DFT results

[r2SCAN+rVV10] CrHfCN [Imma]: magnetic moment = 0.7 μB per atom
[PBEsol] RbMnCl3 [P4/mbm, #127], ++− spin pattern: magnetic moment = 0.3 μB per atom
[HSE06+D3(BJ)] V2Pt2Se7Te [P3m1, #156], moments aligned ferromagnetically (remark: doubtful: the run may have ended in a false, metastable or unconverged electronic or spin state): magnetic moment = 0.2 μB per atom
[PBEsol] Zn3PrBi2 [P-3m1, #164], under biaxial strain of +3.6% in the (0001) plane: magnetic moment = 0.4 μB per atom
[LDA (VWN)] AgTmS2 [R-3m, #166], at the lattice parameters of KTmS2: magnetic moment = 0.5 μB per atom
[PBEsol] Co2NiPt3 [P3m1, #156]: magnetic moment = 0.9 μB per atom
[optB86b-vdW] Ta3Nb2CrC6 [P3m1], -1.5% uniaxial strain along [1-100]: magnetic moment = 0.1 μB per atom
[HSE03] CuFeBr2I2 [P1, #1], (001) plane strained biaxially by +2%, remaining dimensions unchanged: magnetic moment = 0.0 μB per atom
[r²SCAN] La3Fe2O7 [I4/mmm, #139]: magnetic moment = 0.7 μB per atom
[r²SCAN] Ba2CoZnO2S2 [P3m1, #156], under biaxial strain of +3.6% in the (0001) plane: magnetic moment = 0.4 μB per atom
[MS-PBEl] ZrMn6AlIn3Sn2 [P-6m2], spins alternating (10-11) planes: magnetic moment = 0.0 μB per atom
[HSE06] MnRu2In3 [P4/mmm, #123], at the lattice parameters of MnCo2In3: magnetic moment = 0.7 μB per atom
[BEEF-vdW] Fe5Co2Pt2Ni [P4mm, #99]: magnetic moment = 1.9 μB per atom
[HSE06] Ni10HgAu [C2/m, #12], [010], [100] shear strain component = +6.75% (remark: doubtful: the cell isn't fully relaxed): magnetic moment = 0.7 μB per atom
[BLYP] Mo4Fe [I4/m, #87]: magnetic moment = 0.5 μB per atom
[rSCAN] BaFeGeO6 [P312]: magnetic moment = 0.2 μB per atom